DFT results

Formula  Symmetry  Theory  Remark  ΔEf [eV per atom]  experiment
monoclinic CdHgZn2S4  Pm, monoclinic  PBEsol+D3  doubtful: it includes the strain energy of another functional's geometry  -0.65  -
NaCl-type YBi  -  DFT-r2SCAN  -  -1.14  formation enthalpy -44 kcal/mol, or -0.954 eV/atom (NaCl type)